Calculations on InAl₃As₂Sb₂ (space group R3m) (at 6 GPa) with HSE06 hybrid DFT yield a volumetric strain of -7.999 %. With r2SCAN meta-GGA, we obtain for Ni₃In₂Se₂ shandite (at 8 GPa) a volumetric strain of -7.641 %. With r2SCAN meta-GGA, we obtain for IrPt₂Al₂ (space group P-3m1) (at 10 GPa) a volumetric strain of -4.332 %. With r2SCAN meta-GGA, we obtain for GaAl₂N₃ (space group P6₃mc) (at 16 GPa) a volumetric strain of -6.526 %. Calculations on epsilon-TaN (space group P-62m) (at 4 GPa) with r2SCAN meta-GGA yield a volumetric strain of -1.189 %. Calculations on BaSrTe₂ (space group P4/mmm) (at 1 GPa) with r2SCAN meta-GGA yield a volumetric strain of -2.835 %. Calculations on Nd₂AuZnSi₂ (space group P-6m2) (at 4 GPa) with DFT (PBEsol) yield a volumetric strain of -4.989 %. Calculations on InGa₄P₂As₃ (space group R3m) (at 1 GPa) with HSE06 hybrid DFT yield a volumetric strain of -1.306 %. With r2SCAN meta-GGA, we obtain for InGa₄P₂Sb₃ (space group R3m) (at 2 GPa) a volumetric strain of -3.047 %. With r2SCAN meta-GGA, we obtain for CaGeTe₂ (space group R-3m) (at 1 GPa) a volumetric strain of -2.115 %. Calculations on hcp Ar (space group P6₃/mmc) (at 4 GPa) with HSE06+D3 yield a volumetric strain of -35.85 %. Calculations on AlBN₂ (space group P-4m2) (at 5 GPa) with r2SCAN meta-GGA yield a volumetric strain of -1.724 %. Calculations on AgCu2SbTe4 (space group I-42m) (at 2 GPa) with r2SCAN meta-GGA yield a volumetric strain of -3.616 %. With r2SCAN meta-GGA, we obtain for GeSi5 (space group I-4m2) (at 2 GPa) a volumetric strain of -2.036 %. With r2SCAN meta-GGA, we obtain for GaAl₂Sb₃ (space group P3m1) (at 8 GPa) a volumetric strain of -10.68 %. With HSE06 hybrid DFT, we obtain for zircon-type ScVO₄ (space group I4₁/amd) (at 8 GPa) a volumetric strain of -4.317 %.